DFT results

compound & symmetry & system & functional & remark & result \\
\hline
rhombohedral LaAlO3 & R-3c & Hf on Al's site next to a vacancy of O, charge +1 & DFT (r2SCAN) & such values missed their lab check, which had only other elements & Al 2p E_B(defective) − E_B(pristine) in the initial-state picture for an atom 2.8 Å from the defect centre 0.17 eV; initial-state La 3d core-level binding energy shift relative to the pristine crystal, averaged over 2 atoms at 2.9 Å from the defect center (lower value of 2 inequivalent site types at that distance) -0.07 eV; initial-state ΔE_B(La 3d) w.r.t. perfect crystal (one atom at r = 2.9 Å from defect center, higher-valued of 2 site types at this r) -0.01 eV; La 3d E_B(defective) − E_B(pristine) in the initial-state picture for an atom 3.0 Å from the defect centre -0.06 eV; mean initial-state La 3d binding energy shift of 2 atoms at 4.0 Å from the defect centre, relative to the pristine crystal 0.22 eV \\
aluminium nitride & - & vacancy–Ga complex (V_N–Ga_Al), charge +3 & DFT (r2SCAN) & such values missed their lab check, which had only other elements & mean initial-state Al 2p binding energy shift of 2 atoms at 2.9 Å from the defect centre, relative to the pristine crystal 2.09 eV; Al 2p E_B(defective) − E_B(pristine) in the initial-state picture for an atom 3.0 Å from the defect centre 1.44 eV; Al 2p E_B(defective) − E_B(pristine) in the initial-state picture for an atom 3.2 Å from the defect centre 1.71 eV; mean initial-state Al 2p binding energy shift of 2 atoms at 3.6 Å from the defect centre, relative to the pristine crystal 1.14 eV; mean initial-state Al 2p binding energy shift of 2 atoms at 3.8 Å from the defect centre, relative to the pristine crystal 1.17 eV \\
aluminium arsenide & - & O–Be complex (O_As–Be_Al), charge 0 & DFT (r2SCAN) & such values missed their lab check, which had only other elements; one k-point can split like atoms by about 0.3 eV & mean initial-state Al 2p binding energy shift of 3 atoms at 2.8 Å from the defect centre, relative to the pristine crystal 0.79 eV; mean initial-state Al 2p binding energy shift of 3 atoms at 5.1 Å from the defect centre, relative to the pristine crystal -0.07 eV \\
alpha-Al2O3 & R-3c & Ga on Al's site next to Mg on Al's site, charge -1 & DFT (r2SCAN) & such values missed their lab check, which had only other elements & Al 2p E_B(defective) − E_B(pristine) in the initial-state picture for an atom 2.7 Å from the defect centre -0.58 eV; Al 2p E_B(defective) − E_B(pristine) in the initial-state picture for an atom 2.8 Å from the defect centre -0.50 eV; mean initial-state Al 2p binding energy shift of 2 atoms at 3.6 Å from the defect centre, relative to the pristine crystal -0.46 eV \\